Compound; Space group; System; Method; Remark; Result
fully H-covered Si(111) (one terminal H per top Si); -; "F atom (bonded to Si of the surface; one of 2 alike) of reacted F2 (split into 2 × F (on Si)), at a coverage of 0.87/nm²"; r2SCAN ΔSCF on r2SCAN+rVV10 geometries; "not checked against measurements; other products may be lower"; "F 1s core-level shift with respect to F bound to another F in gaseous F2 -6.51 eV; initial-state component of the F 1s binding-energy shift with respect to F bonded to one other F in the free F2 molecule -3.40 eV; final-state term of the F 1s CLS (ref. F bound to F in gas-phase F2) -3.11 eV"
La,Gd-codoped polar orthorhombic (Pca2_1) HfO2 with La on 3.12% and Gd on 3.12% of the cation sites and compensating vacancies on 1.56% of the O sites; -; stress-free, Hf30LaGdO63 SQS supercell, one configuration; r2SCAN+rVV10; -; "effective coordination number of La 6.3; mean bond length around La 2.399 Å; effective coordination number of Hf 6.7; mean bond length around Hf 2.129 Å; effective coordination number of Gd 6.8; mean bond length around Gd 2.291 Å"
cubic Y2O3; Ia-3; Al on Y's site next to a vacancy of Y, in the lowest form on its migration path; r²SCAN; "a rival form or path lies close; not checked against measurements"; "lowest principal value of the elastic dipole tensor for q = -3, EF = E_VBM (positive = expansive) -7.0 eV; P2 (principal elastic dipole components ordered P1 ≤ P2 ≤ P3, positive = expansive), q = -3, EF = E_VBM 3.7 eV; largest principal value of the elastic dipole tensor in charge state -3 with the Fermi level at the VBM (positive for lattice expansion) 15.5 eV"
wurtzite Al0.83Sc0.17N with Lu on 4.17% of the cation sites; -; stress-free, one quasi-random Al38Sc8Lu2N48 cell; r2SCAN+rVV10; not checked against measurements; "lattice constant a 3.204 Å; lattice parameter c 5.024 Å"
underdense amorphous InGaZnO4 of density 4.75 g/cm³; -; "O atom (bonded to 3 Ga; 2.81 Å from the defect) at an O vacancy (charge 0; the missing O was bonded to 1 Ga and 2 Zn; nearest metals Ga at 1.5 Å, Zn at 1.7 Å, Zn at 2.8 Å, In at 3.1 Å and Ga at 3.6 Å)"; HSE06 on r2SCAN geometries; "such values missed their lab check; a learned potential made the glass"; nuclear quadrupole coupling constant C_Q of ¹⁷O 5.48 MHz
layered hexagonal Ga0.75Sc0.25N alloyed with In (8.33% of the cation sublattice), flat layers imposed; -; stress-free, Ga32Sc12In4N48 SQS supercell, one configuration; HSE06 on r2SCAN+rVV10 geometries; not checked against measurements; energy relative to the wurtzite phase 269.4 meV per formula unit
lone scandium (Sc) atom on free-standing monolayer h-BN with a six-atom vacancy cluster forming one ring; -; -; RPBE on r2SCAN+rVV10 geometries; the same calculation in r2SCAN+rVV10 missed its lab check; "E_ads at the most favorable site, referenced to the isolated atom, positive for binding 6.70 eV; energy change from an adatom on the pristine sheet to the most stable site -6.77 eV"
TiSi2 (titanium disilicide); Cmcm; jump of one matrix silicon atom into an adjacent vacant silicon site, Si(4c) → Si(4c) jump between equivalent sites, d = 2.51 Å, fractional displacement (0.5, 0, 0.5), site with nearest neighbor Si at 2.51 Å; r²SCAN; not checked against measurements; activation barrier for the jump 0.63 eV
InGaZnO4 (space group R3m) doped with 3.1×10²¹ cm⁻³ Ti on 25% of the In sites; -; crystalline, separate Ga and Zn layers, periodic dopants (q = 0), undoped r2SCAN cell, w/o SOC; LAK on r2SCAN geometries; "not checked against measurements; dopant states pin the Fermi level, so the carrier count is an estimate"; "mean energy of the third-lowest majority-spin Ti d level in the conduction band (above the valence band edge) 3.86 eV; bottom of the third-lowest majority-spin Ti d level in the conduction band (above the valence band edge) 3.72 eV; top of the third-lowest majority-spin Ti d level in the conduction band (above the valence band edge) 4.12 eV; filling of the third-lowest majority-spin Ti d level in the conduction band 0.0 %; share on Ti of the third-lowest majority-spin Ti d level in the conduction band 84 %"
amorphous In-Ga-Zn oxide (In:Ga:Zn = 1:3:6); -; "O atom (bonded to 4 Zn; 3.71 Å from the defect) at an O vacancy holding one H (charge +1; as H on metal; the missing O was bonded to 2 Ga and 2 Zn; nearest metals Ga at 1.9 Å, Zn at 2.1 Å, Zn at 2.5 Å, Ga at 3.0 Å and Zn at 3.1 Å)"; r²SCAN; "such values missed their lab check; a learned potential made the glass"; "nuclear quadrupole coupling constant C_Q of ¹⁷O 2.31 MHz; asymmetry ηQ of the quadrupole coupling tensor 0.75"
surface reaction Rh(CH2CHCH2)* + H* = Rh* + CH3CHCH2* on the (211) facet of Rh; -; -; harmonic transition-state theory on rev-vdW-DF2; this method missed its lab check on barriers; "log₁₀(k1/s⁻¹), forward step, per site with θ = 1 for each adsorbed reactant, T = 200 °C 5.7; log₁₀(k1/s⁻¹), forward step, per site with θ = 1 for each adsorbed reactant, T = 300 °C 7.0; log₁₀(k1/s⁻¹), forward step, per site with θ = 1 for each adsorbed reactant, T = 400 °C 7.8; log₁₀(k_−1/s⁻¹), reverse step, per site with θ = 1 for each reacting adsorbate, T = 300 °C 10.8"
threefold-coordinated Ga atom with one dangling bond and three N neighbours, near the interface between SiO2 and the polar faces of GaN; -; 0.7 Å into the GaN from interface 1, the Ga face, (0001), of GaN against SiO2, total charge +1, reaction: Ga-H + H on an anion → bare Ga + H2; HISS; "one path at one site in one model; not checked against measurements"; "E_initial w.r.t. isolated dangling bond (q = 0) + H2(g) + hole at the GaN VB edge -3.57 eV; saddle-point energy referenced to the lone neutral dangling bond, a free H2 molecule and a hole at the GaN VBM -3.07 eV; final-state energy minus the summed energies of the lone neutral dangling bond, gas-phase H2 and a hole at the GaN valence band edge -3.28 eV"